Calculated properties

LiBC4As4 [P-43m] by DFT (PBEsol) => computed band gap Eg 2.47 eV